r2SCAN+rVV10 predicts that a hexagonal ZnO (11-20)/orthorhombic Ca2GeO4 (010) stack, coincidence cell 2 has a work of separation of 1.28 J/m2, a shortest distance across the interface of 1.89 angstrom and an interface dipole potential of 1.56 eV. r2SCAN meta-GGA predicts that AlSr deposited on amorphous HfSiO4 (remark: a learned potential made the glass) has a work function of the separated electrode of 2.63 eV and an unrelaxed interfacial separation energy per unit area of 2.45 J/m2. r2SCAN+rVV10 with HSE06 band edges gives cubic LiI (100) deposited on rhombohedral KDyS2 (10-14) (remark: 4f levels left out) a ΔE_v (LiI relative to KDyS2) of -0.184 eV and a ΔE_c (LiI relative to KDyS2) of 1.62 eV. r2SCAN+rVV10 gives NiAl (110) in contact with tetragonal zirconia-type ZrO2 (001) (remark: this method failed a lab check: a work of adhesion's change between two substrates) a work of separation of 0.910 J/m2, a work of adhesion (limited to the metal's work of cohesion) of 0.912 J/m2 and a contact angle θ of 123 °. a dielectric-dependent hybrid with spin–orbit coupling predicts that the interface of PbZr0.5Ti0.5O3 with SrSnO3, coherently strained to (001)-oriented Sr0.5Pb0.5HfO3 has a ΔE_v (PbZr0.5Ti0.5O3 relative to SrSnO3) of 1.43 eV, a theoretical energy gap of PbZr0.5Ti0.5O3 of 3.14 eV and a theoretical energy gap of SrSnO3 of 4.06 eV. r2SCAN with hybrid band edges predicts that amorphous PYO4 on 4H-SiC (remark: a learned potential made the glass) has a valence band discontinuity (hole barrier) of 2.39 eV. r2SCAN+rVV10 gives P42/mnm IrO2(100) on I41/amd Mo2N(001), fit 3 a work of separation of 3.96 J/m2, a shortest distance across the interface of 1.91 angstrom and a ΔΦ (IrO2 relative to Mo2N) of 2.23 eV. r2SCAN meta-GGA gives Ti3Mo5C3 (space group P4/mmm) an E_f of -0.46 eV/atom.